{"formula": "LaPdZnSi2", "sg": "I-4m2, no. 119", "case": "lattice fixed to that of LaPdZnGe2", "xc": "DFT (r2SCAN)", "lowest ω_opt(Γ) (< 0 if imaginary) [cm⁻¹]": 72.31}
{"formula": "cubic Hf3N4", "case": "uniaxial ε_[110] = +3%, ε⊥ = 0", "xc": "PET-MAD-S 1.6 (machine-learned potential)", "lowest ω_opt(Γ) (< 0 if imaginary) [cm⁻¹]": 67.95}
{"formula": "AlBP2", "sg": "P3m1, no. 156", "case": "lattice fixed to that of GaBP2", "xc": "hybrid DFT (HSE06)", "lowest ω_opt(Γ) (< 0 if imaginary) [cm⁻¹]": 82.78}
{"formula": "NaPt2Se3", "sg": "R-3m, no. 166", "xc": "DFT (PBEsol)", "lowest ω_opt(Γ) (< 0 if imaginary) [cm⁻¹]": 60.78}
{"formula": "Ta3RuCd2", "sg": "P4/mmm", "xc": "DFT (PBEsol)", "lowest ω_opt(Γ) (< 0 if imaginary) [cm⁻¹]": 57.85}
{"formula": "TiTaSb", "sg": "I4/mmm, no. 139", "case": "sheared by +3.6% between the [001] and [110] axes", "xc": "SevenNet-0 (machine-learned potential)", "lowest ω_opt(Γ) (< 0 if imaginary) [cm⁻¹]": 60.55}
{"formula": "Ca3Nb2O8", "sg": "C2/m, no. 12", "xc": "DFT (PBEsol)", "lowest ω_opt(Γ) (< 0 if imaginary) [cm⁻¹]": 38.54, "average high-frequency dielectric constant": 3.743, "long-wavelength refractive index n∞ averaged over polarisation directions": 1.935}
{"formula": "Sc2InN3", "sg": "C2/m, no. 12", "xc": "DFT (r2SCAN)", "lowest ω_opt(Γ) (< 0 if imaginary) [cm⁻¹]": 130.9}